Simulation summary

Task: estimate the PBEsol result for the CoRuY2(1 1 0) surface (Fm-3m) (11.8 Å film).
Answer: mean distance to the nearest neighbour 2.786 Å, distance between the film's outermost nuclei 9.498 Å and shortest distance between two atoms 2.669 Å

Q: What does PBEsol give for Ag4In4Se3S5 (P1) (remark: doubtful: the gap is so narrow that the bands may be inverted)?
A: The mean electron mass is 0.05 m_e.